Computed values

Q: What does HSE06 give for orthorhombic Ca2Mg2(CN2)N2 in Pnma?
A: The formation enthalpy is -0.72 eV atom⁻¹.

Q: What does r2SCAN give for triclinic AgGa2Si2AsP4 in P1?
A: The formation enthalpy is -0.28 eV atom⁻¹.

Q: What does r2SCAN+rVV10 give for orthorhombic K3SnBi2 in Cmcm?
A: The formation enthalpy is -0.33 eV atom⁻¹.

Q: What does r2SCAN give for LiCa2Mg3 in R-3m?
A: The formation enthalpy is -0.11 eV atom⁻¹.

Task: estimate the r2SCAN result for tetragonal Sr4TaO6 in P4/mmm.
Answer: formation enthalpy -2.99 eV atom⁻¹

Task: estimate the r2SCAN result for monoclinic Ga2IrNb3O12 in P21/c.
Answer: formation enthalpy -2.31 eV atom⁻¹

Q: What does HSE06 give for cubic La3Au3Bi2Sb2 in I213?
A: The formation enthalpy is -1.03 eV atom⁻¹.

Q: What does r2SCAN+rVV10 give for orthorhombic NdSbSe in Pnma?
A: The formation enthalpy is -1.53 eV atom⁻¹.